DFT results

Si0.5Ge0.5(100)-(2×1), with one H on each dimer atom, reaction Ge-H* + Hf(NMe2)4 → Ge-Hf(NMe2)3* + HNMe2 (Hf(NMe2)4 = tetrakis(dimethylamido)hafnium), 1.22 nm² cell
functional: r2SCAN+rVV10
remark: one random arrangement of the alloy
final-state (FS) bond length of the new Hf–Ge bond: 2.76 Å

Ge(111), with one H on each top Ge atom, reaction Ge-H* + HfCl4 → Ge-HfCl3* + HCl (ligand exchange on a hydrogen-ended surface), 1.25 nm² supercell
functional: r2SCAN+rVV10
formed Hf-Ge bond length in the final state (FS): 2.69 Å